Relaxed structures from a DFT study of these cases:
- an O vacancy with added 2 F near the interface of Al2O3 on Ga-terminated GaAs(001)
- an O vacancy near the interface of Al2O3 on Ga-terminated GaAs(001)

They can include metastable forms and reference structures, such as a clean host or a free molecule. Learned potentials proposed many of the starting structures, and made any amorphous part.

A periodic cell (Al56As48F2Ga56H2O94), relaxed in r2SCAN:
258
Lattice="11.3358 0 0 0 11.3358 0 -0.0466 0.1965 31.2178" pbc="T T T"
Ga 8.681 8.703 0.183
Ga 2.598 8.826 0.247
Ga 8.173 2.759 0.289
O 1.72 4.085 0.27
Ga 5.797 5.539 0.34
Ga 0.151 11.259 0.313
Ga 5.282 0.49 0.506
Ga 2.877 2.917 0.985
As 9.834 4.308 1.386
As 1.279 7.165 1.48
As 7.081 7.286 1.498
As 4.121 10.072 1.709
As 9.914 10.077 1.743
As 1.354 1.342 1.909
As 6.977 1.474 1.894
As 4.376 4.462 1.954
Ga 8.483 5.761 2.91
Ga 11.247 2.986 2.974
Ga 2.712 5.863 3.036
Ga 5.634 8.632 3
Ga 11.32 8.556 3.047
Ga 8.475 0.064 3.196
Ga 2.805 0.03 3.29
Ga 5.719 2.995 3.325
As 1.349 4.367 4.437
As 9.873 7.147 4.432
As 4.19 7.251 4.448
As 9.875 1.589 4.492
As 7.024 9.981 4.524
As 4.224 1.532 4.596
As 7.158 4.46 4.557
As 1.347 9.945 4.575
Ga 11.29 0.13 5.889
Ga 2.765 2.972 5.914
Ga 5.62 5.836 5.874
Ga 11.294 5.773 5.881
Ga 8.475 8.561 5.889
Ga 5.653 0.109 5.96
Ga 8.506 2.983 5.951
Ga 2.82 8.603 5.954
As 1.369 1.531 7.327
As 7.073 1.556 7.331
As 4.221 4.394 7.286
As 1.385 7.179 7.317
As 7.039 7.204 7.336
As 9.884 10.028 7.284
As 9.91 4.382 7.356
As 4.223 10.038 7.355
Ga 2.801 0.123 8.746
Ga 8.495 0.119 8.706
Ga 11.303 2.946 8.749
Ga 5.636 2.982 8.716
Ga 2.811 5.783 8.718
Ga 8.46 5.784 8.744
Ga -0.011 8.638 8.708
Ga 5.651 8.64 8.756
As 4.232 1.556 10.122
As 1.395 4.372 10.119
As 4.211 7.215 10.133
As 9.898 7.229 10.111
As 7.093 10.067 10.132
As 9.888 1.517 10.155
As 7.049 4.373 10.173
As 1.391 10.038 10.173
Ga 5.691 0.169 11.522
Ga 2.789 2.949 11.516
Ga 11.317 5.81 11.502
Ga 8.515 8.652 11.535
Ga 11.312 0.129 11.589
Ga 8.462 2.918 11.573
Ga 5.628 5.832 11.556
Ga 2.819 8.61 11.586
As 4.163 4.398 12.896
As 9.934 4.367 12.895
As 7.085 7.27 12.93
As 4.315 10.054 12.9
As 7.048 1.541 13.037
As 1.4 1.561 12.973
As 1.359 7.183 12.99
As 9.91 10.032 13.018
Ga 8.484 5.766 14.233
Ga 2.938 0.156 14.267
Ga 5.527 3.017 14.333
Ga 0.023 3.052 14.385
Ga 2.734 5.708 14.384
Ga -0.021 8.596 14.443
Ga 5.756 8.741 14.393
Ga 8.481 11.414 14.45
As 6.97 4.509 15.618
As 4.279 7.187 15.563
As 4.129 1.631 15.748
As 9.917 1.609 15.739
As 1.562 10.055 15.701
As 9.783 7.132 15.79
As 1.427 4.314 15.988
As 7.12 10.081 16.016
Ga 0.255 0.34 16.942
Ga 8.189 2.908 16.889
Ga 3.121 8.67 17.01
Ga 5.729 6.04 17.12
Ga 5.73 0.493 17.156
Ga 11.215 5.8 17.232
Ga 8.298 8.289 17.374
Ga 2.672 2.641 17.608
O 7.019 1.734 17.834
F 0.742 7.759 17.933
O 6.687 7.486 17.989
O 1.368 1.299 18.17
H 4.988 5.241 18.192
O 10.987 10.673 18.368
O 8.554 3.745 18.458
O 4.647 11.261 18.502
O 4.129 2.961 18.598
O 3.9 8.517 18.594
F 2.035 4.407 18.792
O 9.531 8.315 18.802
Al -0.019 9.012 18.926
O 10.859 5.292 18.964
Al 7.418 2.319 19.503
O 1.662 9.89 19.549
Al 0.9 0.167 19.589
Al 9.807 3.853 19.704
Al 6.174 7.682 19.734
Al 3.31 9.457 19.944
Al 5.069 0.497 20.049
Al 0.967 4.91 20.039
O 9.042 2.199 20.211
Al 4.558 3.51 20.172
O 6.392 3.697 20.207
O 6.805 0.622 20.278
O 0.169 3.22 20.266
O 7.685 6.893 20.329
O 1.823 6.535 20.393
O 5.268 6.322 20.451
Al 9.167 7.787 20.542
O 6.1 9.256 20.572
O 11.106 8.504 20.676
Al 7.166 5.253 20.839
O 10.814 11.288 20.826
O 1.751 1.033 20.966
O 4.458 1.92 20.976
O 8.956 4.763 20.995
Al 3.546 6.479 20.967
O 3.427 4.552 21.143
O 3.994 10.775 21.087
O 3.663 8.286 21.224
O 8.719 9.361 21.242
Al 7.315 10.487 21.271
Al 9.675 1.162 21.38
Al 0.532 7.043 21.544
Al 0.839 2.387 21.648
O 0.242 5.235 21.71
Al 10.352 9.849 21.717
Al 3.27 1.012 21.866
O 9.9 7.072 22.155
Al 4.951 9.216 22.189
O 8.517 0.274 22.262
Al 9.9 5.22 22.48
O 10.714 1.95 22.591
O 6.813 5.247 22.585
O 2.149 2.789 22.786
O 3.515 6.387 22.891
O 6.385 10.34 22.874
Al 3.088 4.434 22.956
O 5.983 7.864 23.034
O 1.032 7.665 23.106
O 6.669 2.074 23.302
Al 5.403 6.158 23.299
O 8.971 3.849 23.448
O 10.763 9.734 23.407
O 3.96 0.713 23.465
Al 7.171 3.782 23.542
O 4.723 4.284 23.588
O 3.665 9.316 23.613
Al 7.634 0.364 23.803
Al 2.677 7.783 23.767
Al 10.618 7.551 23.922
Al 9.831 2.454 24.057
O 10.647 5.764 24.094
Al 7.064 8.889 24.064
O 1.483 0.711 24.26
Al 5.294 1.561 24.255
Al 3.074 10.813 24.512
Al 1.57 2.59 24.616
O 2.145 4.409 24.552
O 8.22 10.164 24.552
Al 0.38 10.705 24.555
O 8.798 7.785 24.719
O 8.764 1.37 24.891
O 11.181 3.068 24.984
O 5.244 6.257 25.055
O 6.406 0.489 25.249
O 6.772 4.172 25.208
O 1.742 9.754 25.154
Al 4.969 4.41 25.39
O 4.611 2.601 25.478
Al 10.852 4.762 25.473
O 2.344 7.162 25.478
Al 9.464 9.382 25.515
O 11.027 8.157 25.629
O 6.082 8.938 25.623
O 10.563 10.792 25.868
Al 2.27 5.429 26.016
O 3.987 11.351 25.973
Al 5.82 7.304 26.318
Al 1.351 8.439 26.263
O 2.023 2.283 26.394
O 9.378 5.101 26.399
Al 5.65 10.502 26.403
Al 7.781 1.152 26.462
Al 8.938 7.097 26.531
Al 3.689 1.69 26.616
Al 7.576 4.552 26.733
O 3.776 4.832 26.683
O 0.657 5.204 26.754
O 7.312 6.483 26.798
O 7.93 2.779 27.089
O 8.855 8.908 27.117
O 4.609 7.207 27.593
Al 10.532 11.084 27.595
O 6.684 11.478 27.643
Al 0.867 2.29 27.792
O 2.099 8.971 27.806
O 9.071 0.683 27.857
O 6.078 4.506 27.868
O 4.847 9.812 27.886
O 0.706 0.542 28.042
O 10.68 3.151 28.02
O 9.914 6.906 28.03
O 4.362 1.664 28.223
Al 10.377 5.165 28.153
Al 4.541 5.516 28.289
Al 3.764 8.509 28.426
Al 9.024 2.646 28.476
O 11.01 9.686 28.532
O 8.664 4.5 28.841
Al 9.651 8.545 28.784
Al 4.844 11.3 28.794
Al 1.433 10.337 28.927
O 1.868 2.831 29.138
O 3.094 5.347 29.186
Al 7.702 11.453 29.249
Al 6.983 4.87 29.342
O 3.034 11.283 29.309
Al 3.151 1.715 29.542
O 0.127 5.362 29.592
O 8.431 9.838 29.736
Al 1.731 4.57 29.81
O 5.734 6.076 29.75
O 8.29 1.845 29.924
O 3.561 8.458 30.11
O 6.02 11.45 30.109
H 10.794 0.959 30.395
O 9.8 7.73 30.494
O 1.189 10.134 30.715
O 6.899 4.235 30.974
O 3.958 1.983 31.062
Ga 10.882 6.27 31.151

A periodic cell (Al56As48F2Ga56H2O94), relaxed in HSE06:
258
Lattice="11.3358 0 0 0 11.3358 0 -0.0466 0.1965 31.2178" pbc="T T T"
Ga 8.684 8.705 0.171
Ga 2.594 8.831 0.235
Ga 8.174 2.762 0.277
O 1.726 4.087 0.251
Ga 5.806 5.536 0.334
Ga 0.154 11.261 0.309
Ga 5.277 0.492 0.492
Ga 2.877 2.918 0.969
As 9.833 4.311 1.382
As 1.275 7.167 1.472
As 7.086 7.288 1.493
As 4.12 10.072 1.704
As 9.915 10.074 1.739
As 1.355 1.345 1.909
As 6.974 1.477 1.884
As 4.378 4.462 1.949
Ga 8.484 5.763 2.906
Ga 11.245 2.99 2.969
Ga 2.71 5.865 3.026
Ga 5.635 8.632 2.992
Ga 11.32 8.554 3.044
Ga 8.473 0.066 3.188
Ga 2.808 0.031 3.288
Ga 5.718 2.995 3.322
As 1.35 4.369 4.433
As 9.873 7.146 4.43
As 4.19 7.251 4.44
As 9.874 1.59 4.485
As 7.024 9.982 4.519
As 4.225 1.532 4.595
As 7.16 4.463 4.552
As 1.347 9.944 4.571
Ga 11.29 0.132 5.883
Ga 2.765 2.973 5.91
Ga 8.507 2.983 5.947
Ga 5.62 5.838 5.869
Ga 11.295 5.774 5.878
Ga 8.475 8.562 5.885
Ga 5.655 0.108 5.957
Ga 2.822 8.603 5.95
As 1.37 1.531 7.324
As 7.074 1.556 7.329
As 4.223 4.394 7.283
As 1.387 7.179 7.314
As 7.04 7.204 7.333
As 9.885 10.029 7.281
As 9.911 4.382 7.354
As 4.224 10.037 7.353
Ga 2.803 0.123 8.745
Ga 8.497 0.119 8.706
Ga 11.304 2.946 8.749
Ga 5.638 2.983 8.714
Ga 2.813 5.783 8.717
Ga 8.461 5.784 8.742
Ga -0.009 8.639 8.705
Ga 5.652 8.64 8.756
As 4.234 1.556 10.122
As 1.397 4.373 10.12
As 4.213 7.214 10.134
As 9.9 7.228 10.109
As 7.094 10.066 10.133
As 9.89 1.516 10.156
As 7.051 4.372 10.174
As 1.394 10.036 10.172
Ga 5.693 0.171 11.524
Ga 2.792 2.949 11.517
Ga -0.016 5.81 11.503
Ga 8.517 8.651 11.534
Ga 11.315 0.127 11.588
Ga 8.463 2.917 11.575
Ga 5.631 5.833 11.558
Ga 2.82 8.608 11.588
As 4.165 4.4 12.9
As 9.938 4.366 12.898
As 7.088 7.268 12.932
As 4.317 10.051 12.9
As 7.05 1.542 13.042
As 1.403 1.559 12.974
As 1.361 7.18 12.996
As 9.914 10.028 13.017
Ga 8.488 5.765 14.238
Ga 2.94 0.154 14.269
Ga 5.53 3.021 14.339
Ga 0.028 3.05 14.386
Ga 2.736 5.706 14.393
Ga -0.021 8.593 14.448
Ga 5.761 8.742 14.392
Ga 8.488 11.411 14.446
As 6.973 4.513 15.629
As 4.28 7.194 15.567
As 9.92 1.607 15.739
As 1.557 10.056 15.703
As 4.134 1.627 15.751
As 9.785 7.131 15.8
As 1.432 4.302 15.994
As 7.128 10.078 16.012
Ga 8.191 2.902 16.898
Ga 0.256 0.342 16.955
Ga 3.116 8.679 17.014
Ga 5.732 6.052 17.131
Ga 5.747 0.493 17.157
Ga 11.208 5.775 17.232
Ga 8.297 8.293 17.385
Ga 2.679 2.627 17.611
O 7.028 1.728 17.841
F 0.732 7.779 17.941
O 6.687 7.498 18.003
O 1.374 1.293 18.178
H 4.995 5.247 18.207
O 10.99 10.679 18.382
O 8.556 3.722 18.474
O 4.665 11.264 18.496
O 4.124 2.982 18.596
O 3.881 8.527 18.6
F 2.019 4.408 18.807
O 9.524 8.327 18.812
Al -0.026 9.019 18.939
O 10.849 5.276 18.962
Al 7.424 2.322 19.508
Al 0.898 0.165 19.6
O 1.653 9.889 19.569
Al 9.8 3.848 19.724
Al 6.178 7.682 19.749
Al 5.079 0.479 20.046
Al 0.949 4.91 20.046
Al 3.296 9.443 19.959
O 9.037 2.198 20.234
Al 4.561 3.504 20.172
O 6.391 3.695 20.212
O 6.809 0.613 20.283
O 0.161 3.219 20.285
O 7.687 6.893 20.337
O 1.824 6.521 20.414
O 5.273 6.322 20.461
Al 9.164 7.792 20.55
O 6.099 9.253 20.587
O 11.098 8.498 20.683
Al 7.155 5.255 20.847
O 10.813 11.284 20.841
O 1.747 1.031 20.977
O 4.457 1.905 20.959
O 8.944 4.766 21.002
Al 3.55 6.467 20.981
O 3.991 10.766 21.08
O 3.449 4.548 21.159
O 3.663 8.276 21.234
O 8.717 9.365 21.246
Al 7.313 10.486 21.284
Al 9.672 1.155 21.392
Al 0.526 7.039 21.552
Al 0.833 2.38 21.66
O 0.216 5.244 21.704
Al 10.348 9.843 21.726
Al 3.277 0.998 21.852
O 9.892 7.081 22.164
Al 4.954 9.203 22.193
O 8.513 0.269 22.272
Al 9.887 5.228 22.483
O 10.708 1.944 22.601
O 6.807 5.244 22.591
O 2.138 2.798 22.79
O 3.518 6.384 22.902
O 6.383 10.334 22.883
Al 3.097 4.429 22.965
O 5.984 7.862 23.047
O 1.031 7.666 23.107
O 6.667 2.074 23.315
Al 5.404 6.155 23.313
O 10.759 9.73 23.415
O 3.959 0.717 23.456
O 8.966 3.852 23.451
Al 7.165 3.782 23.551
O 4.728 4.289 23.603
O 3.664 9.317 23.608
Al 7.635 0.365 23.812
Al 2.676 7.786 23.764
Al 10.619 7.554 23.925
Al 9.825 2.459 24.059
O 10.643 5.767 24.092
Al 7.054 8.899 24.072
O 1.485 0.705 24.257
Al 5.291 1.556 24.261
Al 3.074 10.817 24.501
Al 1.565 2.59 24.612
O 2.146 4.405 24.553
O 8.218 10.163 24.558
Al 0.383 10.699 24.556
O 8.808 7.788 24.728
O 8.763 1.371 24.894
O 11.178 3.07 24.98
O 5.255 6.257 25.066
O 1.749 9.753 25.144
O 6.777 4.174 25.216
O 6.408 0.488 25.252
Al 4.978 4.413 25.402
O 4.61 2.601 25.479
Al 10.856 4.765 25.467
O 2.344 7.163 25.474
Al 9.471 9.38 25.511
O 11.035 8.162 25.626
O 6.085 8.939 25.631
O 10.567 10.79 25.867
Al 2.271 5.43 26.009
O 3.993 11.356 25.956
Al 5.829 7.303 26.325
Al 1.356 8.442 26.253
O 2.017 2.274 26.388
O 9.385 5.103 26.396
Al 5.651 10.506 26.401
Al 7.781 1.153 26.462
Al 8.945 7.101 26.53
Al 3.684 1.688 26.607
Al 7.584 4.556 26.739
O 3.775 4.841 26.677
O 0.659 5.203 26.744
O 7.322 6.487 26.804
O 7.926 2.778 27.086
O 8.868 8.91 27.117
O 4.614 7.216 27.594
Al 10.526 11.078 27.593
O 6.683 11.48 27.639
Al 0.861 2.287 27.786
O 2.097 8.977 27.795
O 9.068 0.682 27.851
O 6.071 4.513 27.857
O 4.842 9.821 27.877
O 0.695 0.543 28.041
O 10.677 3.151 28.015
O 9.92 6.906 28.024
Al 10.376 5.164 28.139
O 4.356 1.662 28.212
Al 4.535 5.524 28.283
Al 3.761 8.519 28.417
Al 9.021 2.649 28.467
O 11.013 9.688 28.533
O 8.653 4.502 28.817
Al 9.658 8.544 28.778
Al 4.843 11.306 28.784
Al 1.432 10.34 28.921
O 1.867 2.83 29.125
O 3.084 5.349 29.168
Al 7.703 11.456 29.239
Al 6.975 4.871 29.328
O 3.032 11.286 29.294
Al 3.146 1.713 29.528
O 0.121 5.357 29.583
O 5.725 6.066 29.746
O 8.43 9.843 29.732
Al 1.728 4.57 29.794
O 8.296 1.849 29.916
O 3.552 8.467 30.096
O 6.018 11.455 30.098
H 10.789 0.971 30.398
O 9.8 7.73 30.485
O 1.194 10.145 30.707
O 3.948 1.978 31.049
O 6.911 4.245 30.961
Ga 10.882 6.269 31.138

A periodic cell (Al56As48F2Ga56H2O94), relaxed in HSE06:
258
Lattice="11.3358 0 0 0 11.3358 0 -0.0466 0.1965 31.2178" pbc="T T T"
Ga 8.668 8.71 0.167
Ga 2.576 8.828 0.226
Ga 8.163 2.758 0.264
O 1.743 4.097 0.255
Ga 5.802 5.51 0.34
Ga 0.139 11.256 0.327
Ga 5.264 0.477 0.484
Ga 2.871 2.908 0.975
As 9.83 4.289 1.381
As 1.275 7.146 1.468
As 7.088 7.261 1.493
As 4.12 10.045 1.698
As 9.913 10.046 1.75
As 1.36 1.325 1.918
As 6.977 1.449 1.871
As 4.387 4.429 1.963
Ga 8.484 5.727 2.914
Ga 11.239 2.957 2.978
Ga 2.709 5.831 3.027
Ga 5.632 8.595 2.993
Ga 11.319 8.517 3.052
Ga 8.467 0.032 3.191
Ga 5.723 2.949 3.332
Ga 2.81 11.331 3.294
As 1.359 4.321 4.437
As 9.884 7.095 4.442
As 4.199 7.2 4.444
As 9.88 1.539 4.493
As 7.031 9.931 4.522
As 4.237 1.479 4.61
As 7.172 4.409 4.562
As 1.358 9.894 4.578
Ga 11.294 0.072 5.895
Ga 2.769 2.917 5.925
Ga 11.307 5.713 5.892
Ga 5.627 5.777 5.878
Ga 8.48 8.505 5.897
Ga 5.664 0.042 5.973
Ga 8.515 2.921 5.961
Ga 2.832 8.541 5.959
As 1.383 1.458 7.338
As 7.095 1.48 7.344
As 4.238 4.327 7.3
As 1.413 7.101 7.329
As 7.054 7.13 7.346
As 9.9 9.956 7.297
As 9.935 4.304 7.365
As 4.243 9.956 7.367
Ga 5.647 2.897 8.724
Ga 8.482 5.698 8.75
Ga 0.01 8.552 8.713
Ga 8.512 11.373 8.732
Ga 11.318 2.862 8.774
Ga 2.839 5.708 8.753
Ga 5.665 8.551 8.781
Ga 2.814 11.367 8.754
As 4.261 1.444 10.128
As 1.437 4.264 10.143
As 9.936 7.125 10.114
As 9.915 1.42 10.191
As 7.073 4.275 10.175
As 4.237 7.136 10.189
As 1.417 9.933 10.186
As 7.117 9.967 10.157
Ga 2.821 2.811 11.54
Ga 0.027 5.709 11.514
Ga 8.559 8.544 11.539
Ga 8.46 2.812 11.596
Ga 5.676 5.725 11.58
Ga 0.012 11.345 11.613
Ga 5.699 11.386 11.551
Ga 2.829 8.528 11.652
As 9.967 4.248 12.879
As 4.221 4.251 12.893
As 7.147 7.165 12.944
As 1.463 1.395 13.018
As 1.38 7.069 13.035
As 9.955 9.901 13.038
As 4.316 9.991 12.988
As 7.057 1.402 13.075
Ga 8.593 5.688 14.245
Ga 0.004 2.854 14.335
Ga 5.55 2.881 14.384
Ga 2.803 5.562 14.365
Ga 5.776 8.611 14.387
Ga 0.02 8.502 14.519
Ga 8.507 11.258 14.46
Ga 2.947 11.374 14.474
As 4.376 7.006 15.518
As 7.109 4.331 15.559
As 9.977 1.399 15.749
As 1.383 4.161 15.845
As 9.869 6.989 15.869
As 1.657 9.815 15.871
As 4.157 1.605 15.968
As 7.13 9.922 16.037
Ga 8.323 2.774 16.881
Ga 0.323 0.16 17.013
Ga 5.77 5.73 17.021
Ga 5.829 0.353 17.208
Ga 0.242 5.814 17.245
Ga 3.122 8.167 17.177
Ga 8.176 8.023 17.365
F 2.1 6.552 17.474
Ga 2.414 2.712 17.596
O 7.046 1.71 17.865
F 0.306 7.958 17.923
H 4.985 4.759 17.956
O 6.634 7.153 17.961
O 1.306 1.283 18.197
O 8.723 3.655 18.428
O 10.99 10.642 18.509
O 4.282 8.435 18.586
O 4.745 11.202 18.641
O 11.255 5.073 18.891
O 2.829 3.876 18.988
O 9.201 8.234 18.956
Al 10.834 8.983 18.963
O 2.114 10.113 19.436
Al 7.521 2.421 19.484
Al 5.767 7.641 19.567
Al 10.002 3.877 19.684
Al 3.77 9.749 19.726
Al 1.027 11.426 19.66
O 6.36 3.778 20.045
Al 5.173 0.74 20.063
Al 4.335 4.044 20.084
Al 1.335 4.789 20.13
O 4.842 6.043 20.18
O 6.878 0.755 20.308
O 9.095 2.313 20.319
O 1.796 6.64 20.292
O 0.297 3.203 20.372
O 7.274 6.892 20.423
O 6.11 9.299 20.472
O 4.334 2.205 20.66
Al 8.756 7.757 20.67
O 11.175 8.646 20.662
Al 7.2 5.18 20.807
O 9.005 4.904 20.857
O 10.851 11.311 20.896
Al 3.398 6.69 21.011
O 1.793 1.007 21.075
O 3.84 8.423 21.073
O 4.236 10.989 21.146
Al 7.285 10.538 21.242
O 3.008 4.667 21.271
O 8.674 9.4 21.287
Al 9.695 1.181 21.413
Al 0.491 7.111 21.418
Al 0.855 2.32 21.748
O 0.24 5.328 21.65
Al 10.335 9.849 21.72
Al 3.38 1.155 21.776
O 9.795 7.137 22.085
Al 4.984 9.299 22.173
O 8.504 0.309 22.263
Al 9.932 5.285 22.404
O 6.694 5.21 22.516
O 10.712 1.928 22.663
O 2.079 2.854 22.902
O 3.477 6.586 22.891
O 6.403 10.369 22.865
O 0.98 7.718 23.026
O 5.987 7.903 23.024
Al 2.903 4.548 23.054
O 6.619 2.142 23.282
O 8.959 3.896 23.34
Al 5.336 6.219 23.314
O 3.939 0.877 23.426
O 10.69 9.721 23.431
Al 7.173 3.823 23.523
O 3.648 9.433 23.532
O 4.563 4.428 23.615
Al 7.608 0.396 23.787
Al 2.587 7.952 23.784
Al 10.591 7.627 23.868
O 10.6 5.837 24.039
Al 9.789 2.517 24.051
Al 7.068 8.92 24.071
O 1.455 0.729 24.303
Al 5.273 1.64 24.275
Al 3.039 10.921 24.428
Al 0.353 10.715 24.528
O 1.974 4.52 24.609
O 8.186 10.227 24.588
Al 1.495 2.63 24.653
O 8.758 7.847 24.693
O 8.716 1.433 24.868
O 11.114 3.125 25.007
O 1.735 9.721 25.026
O 5.258 6.32 25.068
O 6.375 0.545 25.228
O 6.757 4.235 25.171
Al 4.95 4.492 25.395
Al 10.862 4.849 25.427
O 4.6 2.683 25.495
O 2.301 7.227 25.476
Al 9.447 9.42 25.498
O 10.991 8.181 25.607
O 6.063 8.986 25.613
O 10.571 10.809 25.863
O 3.955 11.423 25.905
Al 2.221 5.517 26.058
Al 1.304 8.494 26.24
O 9.368 5.159 26.349
Al 5.825 7.36 26.33
Al 7.754 1.187 26.44
O 1.988 2.331 26.401
Al 5.613 10.556 26.362
Al 8.942 7.135 26.511
Al 3.661 1.746 26.596
Al 7.57 4.606 26.712
O 3.737 4.91 26.662
O 0.598 5.288 26.776
O 7.314 6.535 26.799
O 7.898 2.817 27.057
O 8.857 8.942 27.105
O 6.651 0.179 27.616
O 4.604 7.263 27.594
Al 10.502 11.104 27.588
O 9.038 0.705 27.82
Al 0.833 2.315 27.801
O 6.04 4.561 27.816
O 2.063 9.04 27.76
O 4.796 9.872 27.831
O 0.666 0.574 28.046
O 10.653 3.184 28.012
O 9.904 6.939 28.015
Al 10.38 5.203 28.112
O 4.328 1.695 28.202
Al 4.504 5.57 28.277
Al 8.991 2.69 28.441
Al 3.725 8.568 28.383
O 10.989 9.717 28.532
O 8.62 4.539 28.772
Al 9.637 8.568 28.772
Al 4.824 11.341 28.761
Al 1.407 10.372 28.923
O 1.847 2.853 29.134
O 3.03 5.396 29.128
Al 7.682 11.474 29.217
Al 6.944 4.881 29.301
O 3.01 11.312 29.283
Al 3.126 1.733 29.528
O 0.095 5.366 29.59
O 8.409 9.859 29.726
Al 1.708 4.594 29.8
O 5.681 6.054 29.751
O 8.278 1.868 29.886
O 3.51 8.498 30.058
O 5.999 11.467 30.076
H 10.762 0.973 30.427
O 9.784 7.742 30.478
O 1.179 10.153 30.707
O 6.905 4.239 30.932
O 3.94 1.974 31.046
Ga 10.856 6.278 31.14
